With revPBE, we obtain for a two-dimensional crystal of ZrSnSe<sub>4</sub> an E<sub>form</sub> of -0.83 eV per atom.
Calculations on γ′-tetracobalt nitride (moments aligned ferromagnetically) with GGA-PBE (remark: doubtful: it includes the strain energy of another functional's geometry) yield an E<sub>form</sub> of 0.13 eV per atom.
Calculations on HgZn<sub>2</sub>S<sub>3</sub> in P3m1 (biaxial ε<sub>∥</sub> = +0.5%, (0001) plane) with LDA yield a directional harmonic mean hole mass ⟨1/m<sub>h</sub>*⟩⁻¹ of 0.304 m0.
Calculations on Co<sub>3</sub>NiSi<sub>8</sub> in R-3m (biaxial ε<sub>∥</sub> = -2%, (0001) plane) with GGA-PBEsol yield a length of lattice vector a of 3.686 angstrom, a cell length c of 37.53 angstrom, a density of 5.190 g/cc, a ⟨d<sub>NN</sub>⟩ of 2.272 angstrom, a minimum distance from Si to its nearest neighbors of 2.255 angstrom and a longest Si–X distance (X = first-shell neighbor) of 2.658 angstrom.
With WC, we obtain for CoAl<sub>3</sub> in Pm-3m (+1.2% uniaxial deformation along [111]) a DOS within ~0.2 eV of E<sub>F</sub> of 0.375 states/eV per atom and a mean Fermi velocity ⟨v<sub>F</sub>⟩ of 5.509 10⁵ m/s.
With GGA-PBE, we obtain for Na<sub>2</sub>GeSnO<sub>4</sub> in P-6m2 an average volume per atom of 15.0 A^3/atom.
With GGA-PBE, we obtain for In5AlP6 in P-4m2 (remark: doubtful: it includes the strain energy of another functional's geometry) an E<sub>form</sub> of -0.30 eV per atom.
With GGA-PBEsol, we obtain for WNbAl<sub>6</sub> in P4/mmm a DOS within ~0.2 eV of E<sub>F</sub> of 0.408 states/eV per atom.